{"formula": "baddeleyite-type NNbO", "sg": "P2_1/c, monoclinic", "xc": "r²SCAN, without spin-orbit coupling, at 300 K", "electron DOS mass [m_0]": 1.29, "hole density-of-states effective mass [m_0]": 3.12}